Q: What does optB88-vdW//rev-vdW-DF2 give for CH2C(CH)O adsorbed on Al/Cu-terminated η2-CuAl(001) (axes b < c < a) (remark: the same calculation in rev-vdW-DF2 missed its lab check)?
A: The ΔE_f (vs. CH4(g), H2O(g), H2(g)) is 1.99 eV.

Task: estimate the optB88-vdW//rev-vdW-DF2 result for SiH3 adsorbed on Ru(0001) precovered with 3.1 Me-amd per nm² (1.59 nm² cell, Me-amd: N,N'-dimethylacetamidinate) (remark: the same calculation in rev-vdW-DF2 missed its lab check on clean surfaces).
Answer: reaction energy of formation from gaseous SiH4 and gaseous H2 -1.80 eV

Q: What does HISS give for interstitial hydrogen near the Si2N2O/Si(001) heterointerface (2.7 Å into the Si from interface 1, bonded to 1 N at charge +1, bonded to 1 Si at charge -1, Fermi level at the VBM of Si, against H2 molecules) (remark: one site in one model; not checked against measurements)?
A: The E_f (q = 0) is 1.46 eV and the E_f (q = -1) is 2.43 eV.

Task: estimate the HISS result for missing O atom near the interface of amorphous ZrO2 with amorphous SiO2 (d = 5.6 Å from interface 2 into a-SiO2, local coordination 2 × Si, E_F = E_V (a-ZrO2), μ ref. O2 molecule) (remark: one site in one model; includes a wider rearrangement of the stack; not checked against measurements).
Answer: E_f (q = +1) 2.55 eV

Task: estimate the r²SCAN+rVV10//rev-vdW-DF2 result for CH2OH adsorbed on the (211) face of iridium already covered with 1.6 cyclopentadienyl ligands per square nanometer (periodic surface cell of 1.82 square nanometres) (remark: the same calculation in rev-vdW-DF2 missed its lab check on clean surfaces).
Answer: ΔE_f (vs. CH4(g), H2O(g), H2(g)) 0.33 eV

Q: What does r²SCAN+rVV10//rev-vdW-DF2 give for Ni(CH3C(CH2)CH3)Cl adsorbed on Al-terminated Ni2Al3(10-11) (remark: the same calculation in rev-vdW-DF2 missed its lab check; some starts fell apart, so it may be short-lived)?
A: The formation energy taking Ni(s), CH4(g), HCl(g) and H2(g) as the reference states is 0.14 eV.

Q: What does r²SCAN+rVV10//rev-vdW-DF2 give for Rh(CH2CHCHCH2)Cp adsorbed on Rh(211) precovered with 7.9 NH per nm² (1.78 nm² cell) (remark: the same calculation in rev-vdW-DF2 missed its lab check on clean surfaces; the slab's lower magnetic state isn't used)?
A: The formation energy (against Rh(CH2CHCHCH2)Cp(g)) is -1.19 eV.

Task: estimate the DFT-r2SCAN result for interstitial-type O defect near the boundary of non-crystalline HfO2 on non-crystalline InGa3Zn2O8 (on the amorphous HfO2 side of interface 2 at 4.1 Å, 2 Hf + 1 O neighbours in the 0 state and 5 Hf in the -2 state, Fermi level at the valence-band maximum of amorphous InGa3Zn2O8, isolated O2 molecules as reservoir) (remark: one site in one model; its depth differs with its charge; not checked against measurements).
Answer: E_f (q = -1) 2.09 eV

Task: estimate the rev-vdW-DF2 result for Ni(CH2CHCH) adsorbed on Ni-terminated δ-Ni2Si(100) (axes b < a < c) precovered with 8.6 SiCl per nm² (periodic surface cell of 1.05 square nanometres) (remark: this method missed its lab check on clean surfaces; the layer rearranges into a higher form than its reference, and a lower one may exist; the layer has a lower arrangement that the search missed).
Answer: formation energy with Ni(s), CH4(g) and H2(g) as reference states 4.14 eV and change in adsorbate binding energy from the clean surface (positive = weakened, negative = strengthened) 1.36 eV

Q: What does DFT-r2SCAN give for an H at an O vacancy site in amorphous Ga Sn oxide with Ga and Sn in the atomic ratio 1:1 (averaged over sites, E_F = CBM, ½O2 and ½H2 references) (remark: a learned potential made the glass; not checked against measurements; some of its traps are shallow in r2SCAN, and may ionise in a larger cell; at some sites another trap is over 1 eV lower)?
A: The E_f (q = -1) is 4.71 eV.

Q: What does DFT-HSE06 give for near-interfacial O_i defect in a SiO2/Si3N4 stack (position 1.4 Å into a-Si3N4 from interface 2, 2 Si nearest neighbours at charge +2, 2 Si nearest neighbours at charge -2, E_F at the top of the a-Si3N4 valence band, chemical potential set by O2 molecules) (remark: one site in one model; not checked against measurements)?
A: The E_f (q = 0) is -0.13 eV.

Task: estimate the optB88-vdW//rev-vdW-DF2 result for BH2 on F/Mo(321) at an F precoverage of 10.8 atoms/nm² (periodic surface cell of 1.11 square nanometres) (remark: the same calculation in rev-vdW-DF2 missed its lab check on clean surfaces).
Answer: reaction energy of formation from gaseous BH3 and gaseous H2 -1.18 eV and change in adsorbate binding energy from the clean surface (positive = weakened, negative = strengthened) 1.36 eV

Q: What does rev-vdW-DF2 give for SiH3SiH2* on Si-terminated tetragonal WSi2(112) with F* preadsorbed at 16.9 nm⁻² (periodic surface cell of 1.24 square nanometres) (remark: this method missed its lab check on clean surfaces; the surface itself rearranges; the layer rearranges into a lower form than its reference; may include a further rebuilding of the surface)?
A: The reaction energy of formation from gaseous SiH4 and gaseous H2 is 0.49 eV and the change in adsorbate binding energy from the clean surface (positive = weakened, negative = strengthened) is 1.45 eV.

Q: What does DFT-r2SCAN give for H_i near the SiO2/Si0.75Ge0.25(001) interface, Si0.75Ge0.25 coherently strained to Si (1.0 Å into the amorphous SiO2 from interface 2, bonded to 1 O at charge +1, bonded to 1 Si at charge -1, Fermi level at the VBM of Si0.75Ge0.25, against H2 molecules) (remark: one site in one model; not checked against measurements)?
A: The E_f (q = +1) is 0.92 eV and the E_f (q = -1) is 1.69 eV.

Q: What does HISS give for missing O atom near the interface of a GeO2 film on Ge(111) (depth 1.4 Å in a-GeO2 from interface 1, site with 2 Ge bonds, Fermi level at the Ge valence-band maximum, referenced to O2 molecules) (remark: one site in one model; not checked against measurements)?
A: The E_f (q = +2) is 4.81 eV and the E_f (q = 0) is 3.32 eV.

Q: What does rev-vdW-DF2 give for Al(C2H5)F adsorbed on Al/Ru-terminated RuAl(110) (remark: this method missed its lab check)?
A: The formation energy taking Al(s), CH4(g), HF(g) and H2(g) as the reference states is -1.64 eV.